Simulation summary

When H2InCl5 (P1) (on the lattice of H2GaCl5) is calculated with HSE06+D3, the mean nearest-neighbour distance is 1.766 Å and the average In-site bond length (4 nearest neighbors) is 2.400 Å.
When ScHOSe (P2$_{1}$/m, #11) (on the lattice of LuHOSe) is calculated with DFT-r2SCAN, the mean nearest-neighbour distance is 1.740 Å and the average Sc-site bond length (3 nearest neighbors) is 2.264 Å.
We ran DFT-PBEsol on InSH (P$\bar{6}$m2, #187) (on the lattice of ScSH) and found that its mean nearest-neighbour distance is 2.216 Å and its average In-site bond length (3 nearest neighbors) is 2.001 Å.
When W$_{3}$Mo$_{3}$Ni$_{2}$ (P4mm, #99) (+3% shear strain between [001] and [110]) is calculated with DFT-r2SCAN, the mean nearest-neighbour distance is 2.690 Å, the minimum distance from Ni to its nearest neighbors is 2.687 Å and the longest Ni–X distance (X = first-shell neighbor) is 2.776 Å.